r2SCAN+rVV10 run on amorphous Si62B26Mg12 oxynitride with 59% N (remark: a learned potential made the glass) finished: density = 2.703 g/cm3, Young's modulus = 160.576 GPa, avg. CN of cations = 3.802, average nearest-neighbor bond length = 1.704 Å, formation energy per atom (E_form) = -1.726 eV per atom
r2SCAN meta-GGA run on non-crystalline Mo0.55Ni0.34Co0.11 (remark: a learned potential made the glass; some cells are partly ordered) finished: density = 9.75 g/cm3
r2SCAN+rVV10 run on glassy Ta2O5-SiO2-TiO2 (molar ratio 46:35:19) (remark: a learned potential made the glass) finished: density = 5.88 g/cm3
r2SCAN+rVV10 run on In0.56Sn0.37Ge0.07O1.72 glass (remark: a learned potential made the glass) finished: density = 6.65 g/cm3
r2SCAN+rVV10 run on Ge0.09Se0.91 glass (remark: a learned potential made the glass) finished: density = 4.172 g/cm3, Young's modulus = 11.624 GPa, average coordination number Z = 2.177, average nearest-neighbor bond length = 2.367 Å, formation energy per atom (E_form) = 0.010 eV per atom
a learned potential run on amorphous Ge32Si7Se61 finished: density = 4.135 g/cm3, number of atoms per unit volume = 33.938 atoms/nm³, MCN = 2.765
r2SCAN+rVV10 run on amorphous Zn40B37Si23 oxide (remark: a learned potential made the glass) finished: density = 3.371 g/cm3, Young's modulus = 61.286 GPa, avg. CN of cations = 3.775, average nearest-neighbor bond length = 1.716 Å, formation energy per atom (E_form) = -2.320 eV per atom
r2SCAN+rVV10 run on Ge0.59Ti0.41O2 glass (remark: a learned potential made the glass) finished: density = 3.846 g/cm3, Young's modulus = 67.462 GPa, avg. CN of cations = 4.586, average nearest-neighbor bond length = 1.812 Å, formation energy per atom (E_form) = -2.345 eV per atom